ordered CaMg0.5Zn1.5 in P63/mmc, Cu-on-Mg substitution (Cu_Mg), 1 out of 6 by HSEsol -> density of states within about 0.4 eV of the Fermi level 0.435 states/eV per atom